Simulation summary

An unsupported 2.99-nm-thick nanosheet with (101̄0) faces, made of Pt₂Al₃ (space group P3̄m1, no. 164) (25 atomic layers, symmetric Al termination) was studied in PBEsol on rescaled r2SCAN geometries (remark: not checked against measurements), where its excess energy with respect to bulk at 0 K with metallic aluminum as the reference for surplus atoms equals 0.094 eV/atom and its nominal-area surface energy γ (0 K, excess atoms at the chemical potential of bulk Al metal) equals 1.42 J/m^2.

The Ge_Al defect in ordered In₀.₂₅Al₀.₇₅As (space group P4̄3m, no. 215) (ordered alloy) was studied in DFT-HSE06 (remark: this method missed its lab check), where its (0/+1) charge transition level above the VBM equals 1.69 eV, its (0/+1) charge transition level below the CBM equals 0.46 eV, its (-1/0) charge transition level above the VBM equals 2.00 eV and its (-1/0) charge transition level below the CBM equals 0.15 eV.

A Si atom (bonded to 1 H at 1.46 Å and 3 O at 1.59 to 1.69 Å; bonded to the added H; 0.1 Å into the amorphous Al2O3 from the interface) at an O vacancy with added 2 H (charge +2; 0.4 Å into the amorphous Al2O3 from the interface) in a stack of amorphous Al2O3 on amorphous SiO2 was studied in r2SCAN ΔSCF on HSE06 geometries (remark: atoms' shifts narrowly missed their lab check; one small model of the interface; includes a wider rearrangement of the stack; the frozen core made Si's shifts 12% too large in test molecules; includes this model's interface dipole), where its Si 2p core-level shift with respect to the mean binding energy in the interior of a-SiO₂ without the defect equals 0.35 eV.

Within rev-vdW-DF2, the transition state for diffusion of Cl into the Si-terminated PtSi(011) surface (axes b < a < c, 1.3 Cl atoms/nm², between its most stable site on the surface and that 2.37 to 4.73 Å deep) (remark: the saddle leads to a state with a displaced host atom) is found to have a maximum atomic displacement d_max in the host of 1.89 Å and a host strain energy E_strain of 5.34 eV.

A C atom (in C9H17N2Zr; bonded to 3 H and N; one of 4 alike) of the adsorbed product of the step ZrCp(NMe2)3 → Zr(C5H5)(NMe2)2* + NMe2* on pristine p(2×2)-reconstructed Ge(100) with buckled dimers (surface concentration Γ = 0.78 nm⁻²) was studied in r2SCAN on r2SCAN+rVV10 geometries (remark: the product may have lower forms), where its ground-state q_Bader(C) equals 0.39 e, its Bader charge of C with the core hole (hole charge included) equals -0.79 e, its Bader electrons gained by the adsorbate upon core-hole creation (overestimates the charge transfer) equals 0.25 and its highest minus lowest initial-state C 1s core-level shift (CLS) among like atoms equals 0.25 eV.

Within DFT-HSE06, the Mg_Ti-Y_Ti associate in anatase (TiO₂) (most stable geometry for each charge state) (remark: not checked against measurements) is found to have a ΔE_form at ε_vol = -1.5% (hydrostatic), q = -1, E_F at VBM of 391 meV, a strain-induced shift in formation energy under -2% in-plane biaxial strain on (001), q = -1, E_F = E_VBM of 319 meV and a change in defect formation energy at -1% strain under uniaxial stress along [100] for charge state -1, most favorable orientation, Fermi level at the VBM of 63 meV.

Within DFT-HSE06, Cl on O's site in amorphous InGaZnO4 of low density (4.75 g/cm³) (at an O site originally bonded to Ga at 1.83 Å, Zn at 2.00 Å, In at 2.06 Å) (remark: a learned potential made the glass; not checked against measurements; one site in one model) is found to have a Fermi level, counted upwards from the conduction band minimum, at which the ion takes two electrons and parts into a neutral O vacancy and a distant ion (charge +1) of 0.01 eV.

Within optB88-vdW on rev-vdW-DF2 geometries, an ordered monolayer of the carboxylic acid C3H6O2 (R-COOH → RCOO* + ½ H2, R = ethyl) on bare Ag(111) (5.56 molecules per nm², 2 per cell) (remark: not checked against measurements) is found to have a monolayer formation energy per molecule from the uncoated substrate and the vapor (negative values favorable) of -0.60 eV.

Within HISS, Cl_O in amorphous In-Ga oxide (In:Ga = 1:5) (remark: a learned potential made the glass; not checked against measurements) is found to have a standard deviation across sites of the reaction energy ΔE for V_O (q = 0) + ½Cl₂ → filled vacancy (q = +1) at E_F = E_CBM of 0.48 eV.

GaAlAs₂ (P-4m2) doped with carbon to 6.8×10²⁰ cm⁻³ (6.25% of the aluminum sites) (ordered alloy, neutral dopants in a periodic supercell, undoped r2SCAN lattice parameters, without SOC) was studied in TASK on r2SCAN geometries (remark: not checked against measurements; one dopant per cell can't show mixed charge states), where its host-band free-carrier density normalised to the dopant density equals 0.00.

Within BEEF-vdW on rescaled rev-vdW-DF2 geometries, one Rh atom filling a monovacancy 2.5 Å beneath the Mo(111) surface (remark: the same calculation in rev-vdW-DF2 missed its lab check on pure metals) is found to have an E_f(Rh_Mo) with respect to solid Rh and Mo of 0.65 eV and an E_seg (vs. equivalent site 5.2 Å deep, negative when this site is preferred) of 0.01 eV.

The Al_Si-B_Si associate in HfSiO₄ (space group I4₁/amd, no. 141) (charge -1, spin 1/2, about Cs symmetry, nucleus: Si with 4 O at 1.63 to 1.64 Å, 4.15 Å from the atom with the most spin) was studied in r2SCAN on HSE06 geometries, where its site spin magnetisation (Voronoi-cell integration) equals 0.000 electrons.

The Ti_Hf-Zr_Hf associate in polar orthorhombic HfO₂ (space group Pca2₁, no. 29) (charge +1, spin 1/2, about C1 symmetry, nucleus: Zr with 7 O at 2.01 to 2.51 Å, part of the defect, 4.68 Å from the atom with the most spin) was studied in DFT-HSE06 (remark: hardly checked against measurements for such a metal; a lower, rearranged state exists; the isotropic part is numerically unsure by about 3 MHz; the electron may be partly the host's own; the isotropic part lacks core polarization), where its isotropic hyperfine parameter a for zirconium-91 equals -0.14 MHz.

Within DFT-r2SCAN, an O atom (bonded to 2 In, 1 Ga and 1 Zn; to 3 In without the defect; 2.45 Å from the defect) at interstitial H (charge -1; as H on metal; nearest metals In at 1.8 Å, In at 1.9 Å, Zn at 2.7 Å, Zn at 3.0 Å and In at 3.2 Å) in amorphous phase of In-Ga-Zn-O with 2:1:1 cation stoichiometry (remark: not checked against measurements; a learned potential made the glass; usually not the lowest form at this charge; without the cell's charged background, about 0.2 eV higher per unit of positive charge; with the core hole its sign may differ) is found to have an O 1s binding energy shift without final-state effects, relative to the O average in the defect-free film of -0.30 eV and an initial-state O 1s core-level binding energy shift relative to the same atom in the defect-free structure of 0.30 eV.

Within DFT-r2SCAN, an O atom (bonded to 2 Ga; to 1 In and 2 Ga without the defect; 3.29 Å from the defect) at an O vacancy (charge +2; the missing O was bonded to 1 In and 2 Ga; nearest metals Ga at 2.2 Å, In at 2.2 Å, Ga at 2.8 Å, Zn at 3.0 Å and In at 3.1 Å) in amorphous phase of In-Ga-Zn-O with 2:3:1 cation stoichiometry (remark: such values missed their lab check; a learned potential made the glass) is found to have a ¹⁷O QCC (C_Q) of 5.43 MHz and an asymmetry parameter of the nuclear quadrupole interaction of 0.39.

The etch step (*C)3Si• + BCl3(g) → (*C)3SiCl + BCl2(g) (the dangling bond taking Cl from BCl3) on H-terminated 4H-SiC(0001) (one H per surface Si atom) (0.98 nm² surface cell) was studied in HSE06-D3(BJ)//r2SCAN+rVV10 (remark: this method missed its lab check on barriers; on the hexagonally stacked one of this polytype's two terraces; semilocal DFT tends to lower or remove radicals' barriers), where its ΔE‡ relative to the adsorbed reactants equals 0.58 eV, its transition-state energy relative to the separated reactants equals 0.18 eV, its reverse barrier from the adsorbed products equals 0.35 eV and its maximum energy increase from any state to any later state along the reaction path, counting desorption equals 0.58 eV.

The Sc_Y defect in cubic Y₂O₃ (space group Ia3̄, no. 206) (most stable geometry for each charge state) was studied in DFT-r2SCAN (remark: the supercell may bias an open shell's anisotropy; not checked against measurements), where its lower bound over defect orientations of the formation energy change per unit tensile biaxial strain in the (001) plane, charge -1, Fermi level at VBM equals 41 meV/%, its largest (most positive) strain derivative of the formation energy among defect orientations, (001) biaxial tension, charge state -1, Fermi level at the valence band maximum equals 44 meV/%, its strain derivative of the defect formation energy for uniaxial stress along [110] (tensile strain positive), charge state -1, E_F at the VBM, minimum over defect orientations equals -2 meV/% and its maximum strain derivative of the defect formation energy over orientations, uniaxial tension along [110], charge state -1, Fermi level at the VBM equals 35 meV/%.

the reaction Ru(CH2CHCHCH2)(PhEt)* → Ru(PhEt)* + CH2CHCHCH2* on Ru(10-15) precovered with 5.9 O per nm² (1.69 nm² cell, PhEt: ethylbenzene) was studied in RPBE//rev-vdW-DF2 (remark: the layer rearranges into a higher form than its reference, and a lower one may exist; the search may have missed a lower arrangement of the layer), where its activation energy from the adsorbed reactant equals 0.15 eV and its E_TS − E(gas-phase reactant) equals 0.11 eV.

Within HSE06 on r2SCAN geometries, an O atom (bonded to 1 Ga and 3 Zn at 1.84 to 2.05 Å) in amorphous gallium-zinc oxide (1:2 Ga:Zn) (quenched structure 4, no defects) (remark: such values missed their lab check; a learned potential made the glass) is found to have a ¹⁷O QCC (C_Q) of -2.22 MHz.

Within r2SCAN+rVV10//rev-vdW-DF2, CH₂CCH₂ adsorbed on the Hf/N-terminated HfN(100) surface (remark: the same calculation in rev-vdW-DF2 missed its lab check) is found to have a chemisorption or physisorption energy (negative if bound) of -2.50 eV and a ΔE_f [CH₄(g)/H₂(g) reference] of 2.70 eV.

Within harmonic transition-state theory on optB88-vdW//rev-vdW-DF2, the step SiCl₄* → SiCl₃* + Cl* on Si-precovered CsCl-type RuSi(110) (Ru/Si termination, 14.4 Si nm⁻²) (surface cell area 0.97 nm²) (remark: the same calculation in rev-vdW-DF2 missed its lab check on clean surfaces' barriers; the surface itself rearranges; DFT didn't follow the whole path) is found to have a log10(k_rev/s⁻¹) at 300 °C, per site at unit coverages of -2.5.

Within DFT-r2SCAN, Y at the coincidence interface of Cu(111) with bcc Ta(110) (most open Cu lattice site, one substitutional solute per 0.78 nm² of interface, 14:10 surface-cell coincidence, 10.2° rotation between lattices, Ta strain 3.1% / -2.7%) (remark: not checked against measurements; an idealized interface, with no sites tried inside the Ta) is found to have a ΔE_seg (bulk Cu substitutional reference, negative = exothermic segregation) of -0.07 eV.

Within r2SCAN+rVV10, a C atom (in C2H5OSb; bonded to 2 H, O and C) of the adsorbed product of the step O-H* + O-Sb(OEt)2* → (O)2Sb(OEt)* + EtOH (earlier: Sb(OEt)3 binds at O-H and loses OEt as EtOH) on amorphous SiO2 with 4.1 OH per nm² (coverage 0.69 per nm²) (remark: one small patch, and a learned potential made the glass; the surface is metastable, as it has a lower form; the product may have lower forms) is found to have a smallest bond length d(C–H) of 1.09 Å, a longest C–H bond of 1.10 Å, a bonded C–O distance of 1.44 Å, a C–C bond length of 1.51 Å and a vertical position with respect to the top non-H surface atom prior to adsorption of 2.2 Å.

Within PBE0-D3(BJ)//ωB97X-D3(BJ), the gas-phase ion-pair formation e⁻ + Hdmap → CH3CH(CH2)OH⁻ + NMe2⁺ (rearranged) + e⁻ (parent molecule: 1-dimethylamino-2-propanol) (remark: not checked against measurements) is found to have a thermodynamic energy threshold E_thr at 0 K of 8.68 eV.

Within r2SCAN on HSE06 geometries, the Mg_Hf-Ta_Hf associate in ordered Hf₀.₅Zr₀.₅O₂ (space group Pc, no. 7) (polar orthorhombic phase, Hf and Zr in alternate (001) planes, charge 0, spin 1/2, about C1 symmetry, nucleus: O with 2 Zr at 2.05 to 2.13 Å and 1 Hf at 2.15 Å, 2.8 Å from the atom with the most spin) is found to have a ¹⁷O nuclear quadrupole coupling e²Qq/h of 2.03 MHz and a site spin magnetisation (Voronoi-cell integration) of 0.025 electrons.

Within ωB97X-D3(BJ), the product complex of the gas-phase ligand exchange Cu(P(CH3)3)(acac) + Al(CH3)3 → Cu(P(CH3)3)(CH3) + Al(acac)(CH3)2 (singlet; acac: acetylacetonate) is found to have a relative entropy at 298 K and 1 bar (vs. separated reactants) of -194.7 J/(mol K) and a q_Hirshfeld (first reactant fragment) of 0.38 e.

substitutional Sb at the Si site 5.1 Å below the Si/Ti-terminated Ti₅Si₃(0001) surface was studied in RPBE on rescaled rev-vdW-DF2 geometries (remark: the same calculation in rev-vdW-DF2 missed its lab check on pure metals), where its energy change on replacing one silicon atom with antimony drawn from gaseous SbH₃ less 3/2 H₂, the removed atom going to solid silicon equals 0.06 eV.

NF₃ adsorbed on bare rutile-phase SnO₂(110) (molecular adsorbate, areal density 0.78 nm⁻²) was studied in HSE06-D3//r2SCAN+rVV10 (remark: not checked against measurements; depends on the slab's thickness; at best metastable, as a reacted form is lower in r2SCAN+rVV10), where its E_slab+ads − E_slab − E_ads,free equals -0.45 eV.

the reaction Si2H6* → SiH3SiH2* + H* on Co/Si-terminated CoSi(100) precovered with 2.6 acac per nm² (1.56 nm² cell, acac: acetylacetonate) was studied in r2SCAN+rVV10//rev-vdW-DF2 (remark: not checked against measurements; the surface itself rearranges; the layer rearranges into a higher form than its reference, and a lower one may exist; it may split as it lands; the slab's lower magnetic state isn't used), where its surface reaction energy ΔE, each adsorbate in its own cell equals -0.61 eV.

the reaction Al(acac)Cl2* → AlCl2* + acac* on Al/Cu-terminated η2-CuAl(001) (axes b < c < a) (acac: acetylacetonate) was studied in rev-vdW-DF2 (remark: this method puts whole depositions too far uphill), where its surface reaction energy ΔE, each adsorbate in its own cell equals 0.91 eV.

polar orthorhombic (Pca21) Hf0.5Zr0.5O2 with Sr on 6.25% of the cation sites and compensating vacancies on 3.12% of the O sites ((111) film at +2% biaxial strain, one quasi-random Hf15Zr15Sr2O62 cell, uniform polarization reversal with the polar and spacer layers swapping roles) was studied in DFT-PBEsol (remark: not checked against measurements; a lower form of the start was found late in this method), where its ΔE_sw (switching barrier) equals 40.1 meV per formula unit, its total energy change on polarization reversal with the dopant configuration frozen equals 28.5 meV per formula unit and its spontaneous polarization P_s (half the switched charge along c) equals 35.2 μC/cm2.

Within LAK on r2SCAN geometries, cubic SrTiO3 (Pm-3m) with La on 12.5% of the Sr sites (2.1×10²¹ cm⁻³) (periodic array of neutral dopants, at the undoped r2SCAN lattice, no spin-orbit coupling) (remark: not checked against measurements; forms that distort the whole host were lower) is found to have a Fermi energy measured from the bottom of the conduction band of 0.213 eV.